DFT results

Within DFT (r2SCAN), CrRh4Pt4 (I4/mmm) is found to have a Cr-3d N(EF) per eV per Cr atom of 0.93, a Rh-4d N(EF) per eV per Rh atom of 1.29 and a Pt-5d N(EF) per eV per Pt atom of 0.72.